Calculated properties

Compound; Symmetry; Functional; Bulk modulus B [GPa]
Pb2SnTiO6; Fm-3m; LDA+U; 189